{"formula": "InMo3N5", "sg": "P4/mmm, tetragonal", "xc": "r2SCAN", "theoretical energy gap [eV]": 0.00}